PbFCl-type CaFCl, neutral V$_{\mathrm{Ca}}$, biaxially strained by +1.2% in the (001) plane, supercell of 24 atoms, pure-element chemical potentials by DFT-PBEsol -> defect formation energy 10.57 eV